First-principles data

crystal & system & functional & remark & ΔE$_{pass}$ (molecular H$_2$ reference, E$_F$ at Si midgap, negative if exothermic) [eV] \\
\hline
N on Si's site with added H near the interface of SiO2 on Si(001) (model 2) & 8.3 Å into the Si from interface 1 & r²SCAN & one site in one model; the passivant doesn't stay bonded at the defect; not checked against measurements & -0.63 \\